Computed values

cuprite (Cu₂O), holes in the valence band; HSE06 + spin-orbit coupling; peak relaxation-time-normalized power factor at 300 K 12 ×10¹⁰ W/(m K² s); peak relaxation-time-normalized power factor at 600 K 37 ×10¹⁰ W/(m K² s); peak relaxation-time-normalized power factor at 900 K 59 ×10¹⁰ W/(m K² s)
CdZn3Te4 (P-43m), electrons; r2SCAN + spin-orbit coupling; peak relaxation-time-normalized power factor at 300 K 1.3 ×10¹⁰ W/(m K² s); peak relaxation-time-normalized power factor at 600 K 7.5 ×10¹⁰ W/(m K² s); peak relaxation-time-normalized power factor at 900 K 23 ×10¹⁰ W/(m K² s)
Cu1 Mg1 P2 Y1 (P3m1, no. 156), electron carriers; HSE06 + spin-orbit coupling; peak thermoelectric power factor per relaxation time at 600 K for a thermopower magnitude of 100 μV/K or more 41 ×10¹⁰ W/(m K² s)
C1 Hf2 N4 (P3̄m1, no. 164), holes in the valence band; HSE06 + spin-orbit coupling; peak relaxation-time-normalized power factor at 300 K 13 ×10¹⁰ W/(m K² s); peak relaxation-time-normalized power factor at 600 K 30 ×10¹⁰ W/(m K² s); peak relaxation-time-normalized power factor at 900 K 53 ×10¹⁰ W/(m K² s)
As2 Ca1 O8 Sr2 (R3̄m, no. 166), holes in the valence band; r2SCAN + spin-orbit coupling; peak relaxation-time-normalized power factor at 300 K 16 ×10¹⁰ W/(m K² s); peak relaxation-time-normalized power factor at 600 K 28 ×10¹⁰ W/(m K² s); peak relaxation-time-normalized power factor at 900 K 31 ×10¹⁰ W/(m K² s)
Ba5 Cd2 O2 Sb4 (C2/m, no. 12), holes in the valence band; r2SCAN + spin-orbit coupling (remark: The undoped crystal's own electrons and holes change the coefficient by 10 μV/K or more up to 10¹⁸ per cm³ at 300 K, up to 10²⁰ at 600 K and up to 10²⁰ at 900 K, and the second set's often at heavier doping and lower temperature too. Those values, of which some even have their sign reversed, hang on the gap, and on giving electrons and holes the same relaxation time. r2SCAN usually makes a gap too narrow. HSE06 gives these bands a gap of 0.37 eV); peak relaxation-time-normalized power factor at 300 K 4.7 ×10¹⁰ W/(m K² s); peak relaxation-time-normalized power factor at 600 K 8.8 ×10¹⁰ W/(m K² s); peak relaxation-time-normalized power factor at 900 K 12 ×10¹⁰ W/(m K² s)
Ga2 N4 Sr3 (C2/c, no. 15), electron carriers; HSE06 + spin-orbit coupling; peak relaxation-time-normalized power factor at 300 K 2.0 ×10¹⁰ W/(m K² s); peak relaxation-time-normalized power factor at 600 K 5.6 ×10¹⁰ W/(m K² s); peak relaxation-time-normalized power factor at 900 K 13 ×10¹⁰ W/(m K² s)
rock-salt SrSe, holes in the valence band; HSE06 + spin-orbit coupling; peak relaxation-time-normalized power factor at 300 K 6.2 ×10¹⁰ W/(m K² s); peak relaxation-time-normalized power factor at 600 K 17 ×10¹⁰ W/(m K² s); peak relaxation-time-normalized power factor at 900 K 35 ×10¹⁰ W/(m K² s)